Mn2AtBr3 (space group P-3m1, trigonal) | r2SCAN+U+rVV10 shifted to the HSE06 gap | RI at 589 nm (polarization ⊥ c): 2.14 | refractive index along the c axis at 589 nm: 2.10
artroeite (PbAlO2H2F3) | r2SCAN+rVV10 shifted to the HSE06 gap | index of refraction at 5° to the a-axis for a wavelength of 589 nm: 1.71 | refractive index at 6° from [001] at a wavelength of 589 nm: 1.72 | refractive index n for 589 nm light polarised nearly perpendicular to (010): 1.73
C24H32Br2N4O6 (space group P-1) | r2SCAN+rVV10 shifted to the HSE06 gap | refractive index at 46° from [001] at a wavelength of 589 nm: 1.53 | index of refraction at 47° to the a-axis for a wavelength of 589 nm: 1.78 | index of refraction at 27° to the b-axis for a wavelength of 589 nm: 1.93
LiNaRb2Te2 (space group Ibam, orthorhombic) | r2SCAN+rVV10 shifted to the HSE06 gap | index of refraction along a at a wavelength of 589 nm: 2.18 | n_b(589 nm): 2.19 | refractive index along the c axis at 589 nm: 2.18
Sr3B2N4 (space group Immm, orthorhombic) | r2SCAN shifted to the HSE06 gap | index of refraction along a at a wavelength of 589 nm: 1.94 | n_b(589 nm): 1.96 | refractive index along the c axis at 589 nm: 2.25
BiNa2Rb4P (space group P-6m2, hexagonal) | r2SCAN+rVV10 shifted to the HSE06 gap | RI at 589 nm (polarization ⊥ c): 2.98 | refractive index along the c axis at 589 nm: 3.12
K2SrHfTe4 (space group P2/m) | r2SCAN+rVV10 shifted to the HSE06 gap | refractive index at 37° from [001] at a wavelength of 589 nm: 2.79 | n_b(589 nm): 3.08 | index of refraction at 20° to the a-axis for a wavelength of 589 nm: 3.36
LiNa3P2O7 (space group C2221, orthorhombic) | r2SCAN shifted to the HSE06 gap | index of refraction along a at a wavelength of 589 nm: 1.54 | n_b(589 nm): 1.54 | refractive index along the c axis at 589 nm: 1.53
ScAgS2 (space group R3m, rhombohedral) | r2SCAN shifted to the HSE06 gap | RI at 589 nm (polarization ⊥ c): 2.82 | refractive index along the c axis at 589 nm: 2.94
PuCuPb2O8 (space group C2/m, monoclinic) | r2SCAN shifted to the HSE06 gap | index of refraction at 7° to the a-axis for a wavelength of 589 nm: 2.44 | refractive index approximately perpendicular to (001) at a wavelength of 589 nm: 2.74 | refractive index n for 589 nm light polarised nearly perpendicular to (010): 3.61
TaCrGaO6 (space group P42nm, tetragonal) | r2SCAN+U shifted to the HSE06 gap | RI at 589 nm (polarization ⊥ c): 2.72 | refractive index along the c axis at 589 nm: 2.78
Cs2FeO4 (cesium ferrate) (space group Pnma, orthorhombic) | r2SCAN+U shifted to the HSE06 gap | index of refraction along a at a wavelength of 589 nm: 1.95 | n_b(589 nm): 1.95 | refractive index along the c axis at 589 nm: 1.94
SnHfCl6 (space group P-31c, trigonal) | r2SCAN+rVV10 shifted to the HSE06 gap | RI at 589 nm (polarization ⊥ c): 2.10 | refractive index along the c axis at 589 nm: 1.94
Fe2LiBr6 (space group C2/c, monoclinic) | r2SCAN+U+rVV10 shifted to the HSE06 gap | n_b(589 nm): 0.09 | refractive index approximately perpendicular to (001) at a wavelength of 589 nm: 0.07 | index of refraction at 7° to the a-axis for a wavelength of 589 nm: 1.96
UCl4F (space group I4/m, tetragonal) | r2SCAN+rVV10 shifted to the HSE06 gap | RI at 589 nm (polarization ⊥ c): 1.95 | refractive index along the c axis at 589 nm: 1.61
AuAg2TlF8 (space group P-1, triclinic) | r2SCAN shifted to the HSE06 gap | index of refraction at 47° to the a-axis for a wavelength of 589 nm: 1.77 | index of refraction at 30° to the b-axis for a wavelength of 589 nm: 2.15 | index of refraction at 44° to the a-axis for a wavelength of 589 nm: 2.20